{"formula": "(1 1 0) zinc-blende BePo surface", "sg": "F-43m, cubic", "case": "6.2 Å film", "xc": "PET-MAD-S 1.6 (machine-learned potential)", "surface energy per unit area [J m-2]": 0.4}